DFT results

r2SCAN+U gives blödite-type Na₂Co(SO₄)₂·4H₂O an electron DOS mass m_de of 18 mₑ, a conduction band effective density of states N_c at room temperature of 1.9e+21 cm⁻³, a ΔE to next CB (same spin) of 0.00 eV, a separation between the spin-up and spin-down conduction band minima of 1.26 eV, a valence band DOS mass of 12 mₑ and a 300 K effective density of valence-band states N_V of 1e+21 cm⁻³. DFT (r2SCAN) predicts that Au3Sn2 (P-3m1) has an E_form of 0.0 eV per atom. r2SCAN+rVV10 shifted to the HSE06 gap gives monoclinic C₁₅H₁₂Br₂N₂O₃ (No. 9) a threshold energy for direct absorption of 1 per micrometer of 3.27 eV, a theoretical energy difference ΔE (absorption onset minus band gap) of 0.09 eV, a threshold energy for direct absorption of 10 per micrometer of 3.29 eV, an α at 589 nm (direct transitions only) of 0.00 per μm and an ideal solar cell efficiency for a 0.5 μm thick absorber with direct absorption only of 2.4 %. DFT (r2SCAN) predicts that DyAl3C3 (P63/mmc) has a bulk-to-shear modulus ratio of 1.14, a longitudinal elastic wave velocity (v_l) of 8.31 km s⁻¹, a transverse speed of sound of 5.28 km s⁻¹, an average elastic wave velocity v_m of 5.80 km s⁻¹, a T_D of 745 K and a κ_ph,min of 2.0 W/m·K. DFT (r2SCAN) predicts that orthorhombic Ag5 Bi1 (No. 65) has an Ag 4d projected DOS at the Fermi level (states/eV per Ag atom) of 0.041, a Bi 6s projected DOS at the Fermi level (states/eV per Bi atom) of 0.023 and a Bi 6p projected DOS at the Fermi level (states/eV per Bi atom) of 0.62. DFT (r2SCAN) predicts that rhombohedral Mg5 N8 Nb3 (No. 166) has a mean atoms-in-molecules (AIM) basin volume for Mg of 4.6 Å^3, a mean atoms-in-molecules (AIM) basin volume for Nb of 9.8 Å^3 and a mean atoms-in-molecules (AIM) basin volume for N of 14.2 Å^3. DFT (r2SCAN) predicts that tetragonal Cd1 Cr1 O8 Pa2 (No. 82) has a number of 4d electrons per cadmium atom in filled states of 9.9, an occupied Cd 4d band center relative to the valence band maximum of -7.40 eV, a number of 3d electrons per chromium atom in filled states of 3.9, an occupied Cr 3d band center relative to the valence band maximum of -3.37 eV, a number of 6d electrons per protactinium atom in filled states of 1.5 and an occupied Pa 6d band center relative to the valence band maximum of -4.55 eV. DFT (r2SCAN) predicts that trigonal Hf1 N3 Sc2 (No. 164) has an electric field gradient (EFG) V_zz at scandium nuclei of 0.08 ×10²¹ V/m², an EFG asymmetry parameter η at the Sc site of 0.00, a magnitude of e²qQ/h at the Sc site of 0.449 MHz, a position of the highest-frequency peak in the scandium NQR spectrum of 0.096 MHz, an electric field gradient (EFG) V_zz at hafnium nuclei of 0.44 ×10²¹ V/m² and an EFG asymmetry parameter η at the Hf site of 0.00.